Simulation summary

Task: estimate the DFT (r2SCAN) result for Co at the symmetric [1-210] tilt grain boundary with (10-13) boundary plane in hcp Ru (one solute atom per 0.67 nm²) (remark: only its sign was checked against measurements; the host has moments that may be an artifact).
Answer: Δ(2γ_int) per solute atom in the Rice-Wang model, solute at its most stable site on either fracture surface (negative = embrittling) -0.44 eV and ΔW_sep per unit area with the solute on its preferred fracture surface, at the most stable site -0.11 J m-2

Task: estimate the DFT (PBEsol) result for In solute at the Σ11 (332)/[1-10] symmetrical tilt grain boundary of bcc Mo (one solute atom per 0.93 nm²) (remark: only its sign in r2SCAN was checked against measurements).
Answer: Δ(2γ_int) per solute atom in the Rice-Wang model, solute at its most stable site on either fracture surface (negative = embrittling) -1.72 eV

Q: What does DFT (r2SCAN) give for P-doped Σ5 (001) twist grain boundary in fcc Cu (one solute atom per 0.64 nm²) (remark: only its sign was checked against measurements)?
A: The Δ(2γ_int) per solute atom in the Rice-Wang model, solute at its most stable site on either fracture surface (negative = embrittling) is -0.76 eV and the ΔW_sep per unit area with the solute on its preferred fracture surface, at the most stable site is -0.19 J m-2.

Task: estimate the DFT (PBEsol) result for S on the Si site at the (110) twin boundary in MnP-type NiSi (one solute atom per 0.68 nm²) (remark: not checked against measurements; the fracture surfaces are metastable).
Answer: Δ(2γ_int) per solute atom in the Rice-Wang model, solute at its most stable site on either fracture surface (negative = embrittling) -2.13 eV

Q: What does DFT (PBEsol) give for interstitial N at the Σ11 (113)[1-10] symmetric tilt grain boundary in L12 Al3Sc (one solute atom per 1.11 nm²) (remark: not checked against measurements)?
A: The Δ(2γ_int) per solute atom in the Rice-Wang model, solute at its most stable site on either fracture surface (negative = embrittling) is -0.34 eV.

Task: estimate the DFT (r2SCAN) result for Ti substituting for Si at the Σ11 (113)[1-10] symmetric tilt grain boundary in fluorite CoSi2 (one solute atom per 0.94 nm²) (remark: not checked against measurements; the host has moments that may be an artifact; the fracture surfaces are metastable).
Answer: Rice-Wang change in work of separation per solute atom, solute left in its as-cleaved position (negative if embrittling) 0.20 eV, change in work of separation per area, solute retained at the site exposed by cleavage 0.03 J m-2 and E(solute at its as-cleaved free-surface site) − E(solute substituted in bulk CoSi2) -0.41 eV

Task: estimate the DFT (r2SCAN) result for Mn substituting for Ru at the Σ5 (310)[001] symmetric tilt grain boundary in CsCl-type RuAl (one solute atom per 0.84 nm²) (remark: not checked against measurements; the host has moments that may be an artifact).
Answer: Δ(2γ_int) per solute atom in the Rice-Wang model, solute at its most stable site on either fracture surface (negative = embrittling) -1.02 eV, ΔW_sep per unit area with the solute on its preferred fracture surface, at the most stable site -0.19 J m-2 and E_seg^FS (substitutional in bulk RuAl → lowest-energy site on either fracture surface, negative = bound) -1.42 eV

Q: What does DFT (PBEsol) give for the Σ5 (310)[001] symmetric tilt coincidence-site-lattice boundary in CsCl-type IrAl with Cu occupying the Ir site (one solute atom per 0.85 nm²) (remark: not checked against measurements)?
A: The Rice-Wang change in work of separation per solute atom, solute left in its as-cleaved position (negative if embrittling) is -0.16 eV.

Q: What does RPBE give for Rh (fcc) sigma-7 (321)[-111] symmetric tilt grain boundary with Ti solute (one solute atom per 0.81 nm²) (remark: only its sign in r2SCAN was checked against measurements)?
A: The Δ(2γ_int) per solute atom in the Rice-Wang model, solute at its most stable site on either fracture surface (negative = embrittling) is -0.26 eV.

Task: estimate the DFT (PBEsol) result for Si segregant at the Σ11 (113)[1-10] STGB in fcc Ir (one solute atom per 0.86 nm²) (remark: only its sign in r2SCAN was checked against measurements).
Answer: Δ(2γ_int) per solute atom in the Rice-Wang model, solute at its most stable site on either fracture surface (negative = embrittling) -1.33 eV

Task: estimate the DFT (r2SCAN) result for Mn substituting for Cu at the Σ5 (310)[001] symmetric tilt grain boundary in θ-CuAl2 (one solute atom per 0.91 nm²) (remark: not checked against measurements).
Answer: Δ(2γ_int) per solute atom in the Rice-Wang model, solute at its most stable site on either fracture surface (negative = embrittling) -0.15 eV, ΔW_sep per unit area with the solute on its preferred fracture surface, at the most stable site -0.03 J m-2 and E_seg^FS (substitutional in bulk CuAl2 → lowest-energy site on either fracture surface, negative = bound) -0.09 eV

Q: What does RPBE give for interstitial N at the coincidence interface of B20 CoSi(001) with Ti(0001) (one solute atom per 1.15 nm², matched at 6:15 surface cells, rotated by 0°, Ti strained by 3.4% and -0.5%) (remark: the same calculation in r2SCAN missed its lab check; an idealized interface, with no sites tried inside the Ti; the partner has distorted; the interface was relaxed in a higher electronic state; the conductor would break within itself first)?
A: The Rice-Wang change in cleavage work per impurity atom (negative when embrittling), impurity left on the Ti side of the cleaved interface is -0.79 eV.